Calculated properties

HSE06 on r2SCAN geometries gives an In atom (bonded to 5 O; 2.73 Å from the defect) at interstitial H (charge +1; as a hydroxyl; nearest metals In at 2.5 Å, In at 2.5 Å, In at 2.7 Å, Zn at 3.0 Å and In at 3.3 Å) in amorphous 2:1:2 indium-gallium-zinc oxide (remark: such values missed their lab check, which had only other elements; a learned potential made the glass) a quadrupole coupling C_Q of ¹¹⁵In of 205 MHz.
DFT (r2SCAN) predicts that an In atom (bonded to 5 O; to 6 O without the defect; 3.54 Å from the defect) at an O vacancy with one H 2.8 Å away (charge -1; as H on metal; the missing O was bonded to 3 In; the metals nearest to the vacant site are In at 1.9 Å, In at 2.0 Å, In at 2.5 Å, In at 3.1 Å and In at 3.2 Å) in amorphous In-Ga-Zn oxide (In:Ga:Zn = 4:2:3) (remark: such values missed their lab check, which had only other elements; a learned potential made the glass; metals trap two of the electrons, and in HSE06 such forms are almost never as stable as charge +1) has a quadrupole coupling C_Q of ¹¹⁵In of 277 MHz and a field-gradient asymmetry η of 0.68.
HSE06 on r2SCAN geometries predicts that an In atom (bonded to 6 O at 2.06 to 2.29 Å) in In$_{2}$O$_{3}$ in the amorphous state (quenched structure 6, no defects) (remark: such values missed their lab check, which had only other elements; a learned potential made the glass) has a quadrupole coupling C_Q of ¹¹⁵In of 164 MHz.
DFT (r2SCAN) predicts that an In atom (bonded to 6 O; 3.94 Å from the defect) at an O vacancy holding one H (charge +1; as H on metal; the missing O was bonded to 3 In and 1 Zn; nearest metals Zn at 2.0 Å, In at 2.1 Å, In at 2.2 Å, In at 2.8 Å and In at 3.5 Å) in amorphous In-Zn oxide (In:Zn = 2:1) (remark: such values missed their lab check, which had only other elements; a learned potential made the glass) has a quadrupole coupling C_Q of ¹¹⁵In of 224 MHz and a field-gradient asymmetry η of 0.33.
DFT (r2SCAN) predicts that an In atom (bonded to 4 O and 1 H; to 5 O without the defect; 2.12 Å from the defect) at an O vacancy holding one H (charge +1; as H on metal; the missing O was bonded to 3 In; nearest metals In at 2.1 Å, In at 2.2 Å, In at 2.2 Å, In at 3.0 Å and In at 3.5 Å) in amorphous 4:1:1 indium-gallium-zinc oxide (remark: such values missed their lab check, which had only other elements; a learned potential made the glass) has a quadrupole coupling C_Q of ¹¹⁵In of 395 MHz and a field-gradient asymmetry η of 0.16.
DFT (r2SCAN) gives an In atom (bonded to 5 O; to 4 O without the defect; 3.26 Å from the defect) at an O vacancy (charge +2; the missing O was bonded to 1 In and 2 Ga; nearest metals In at 1.9 Å, Ga at 2.0 Å, Ga at 2.6 Å, Ga at 2.7 Å and In at 3.3 Å) in indium gallium oxide (amorphous, 1 In per 5 Ga) (remark: such values missed their lab check, which had only other elements; a learned potential made the glass; includes a lasting rearrangement of the glass) a quadrupole coupling C_Q of ¹¹⁵In of -241 MHz and a field-gradient asymmetry η of 0.65.
HSE06 on r2SCAN geometries predicts that an In atom (bonded to 6 O at 2.04 to 2.44 Å) in amorphous 2:3:1 indium-gallium-zinc oxide (quenched structure 8, no defects) (remark: such values missed their lab check, which had only other elements; a learned potential made the glass) has a quadrupole coupling C_Q of ¹¹⁵In of -134 MHz.
HSE06 on r2SCAN geometries gives an In atom (bonded to 6 O; 3.24 Å from the defect) at an O vacancy (charge +2; the missing O was bonded to 1 In and 2 Ga; nearest metals In at 1.8 Å, Ga at 2.2 Å, Ga at 2.5 Å, In at 3.2 Å and Ga at 3.5 Å) in amorphous 1:4:1 indium-gallium-zinc oxide (remark: such values missed their lab check, which had only other elements; a learned potential made the glass; includes a lasting rearrangement of the glass) a quadrupole coupling C_Q of ¹¹⁵In of -72 MHz.
HSE06 on r2SCAN geometries predicts that an In atom (bonded to 6 O; 2.43 Å from the defect) at an O vacancy holding two H (charge +2; as one H on metal and a hydroxyl; the missing O was bonded to 3 In; nearest metals In at 2.0 Å, In at 2.3 Å, In at 2.7 Å, Zn at 2.8 Å and In at 3.5 Å) in indium zinc oxide (amorphous, 5 In per 1 Zn) (remark: such values missed their lab check, which had only other elements; a learned potential made the glass) has a quadrupole coupling C_Q of ¹¹⁵In of 144 MHz.
DFT (r2SCAN) predicts that an In atom (bonded to 6 O; to 5 O without the defect; 2.56 Å from the defect) at interstitial H (charge +1; as a hydroxyl; nearest metals In at 2.6 Å, In at 2.6 Å, Zn at 2.7 Å, Zn at 2.7 Å and In at 3.0 Å) in amorphous 5:1:6 indium-gallium-zinc oxide (remark: such values missed their lab check, which had only other elements; a learned potential made the glass) has a quadrupole coupling C_Q of ¹¹⁵In of 302 MHz and a field-gradient asymmetry η of 0.81.
HSE06 on r2SCAN geometries predicts that an In atom (bonded to 6 O; 3.24 Å from the defect) at interstitial H (charge -1; as H on metal; nearest metals In at 1.8 Å, Zn at 2.2 Å, In at 2.8 Å, In at 3.2 Å and In at 3.2 Å) in amorphous 10:1:1 indium-gallium-zinc oxide (remark: such values missed their lab check, which had only other elements; a learned potential made the glass; usually not the lowest form at this charge; includes a lasting rearrangement of the glass) has a quadrupole coupling C_Q of ¹¹⁵In of 220 MHz.
HSE06 on r2SCAN geometries gives an In atom (bonded to 5 O; 3.69 Å from the defect) at interstitial H (charge -1; as H on metal; nearest metals Ga at 1.8 Å, In at 1.9 Å, In at 3.0 Å, In at 3.6 Å and In at 3.7 Å) in indium gallium oxide (amorphous, 1 In per 1 Ga) (remark: such values missed their lab check, which had only other elements; a learned potential made the glass; usually not the lowest form at this charge; includes a lasting rearrangement of the glass) a quadrupole coupling C_Q of ¹¹⁵In of 257 MHz.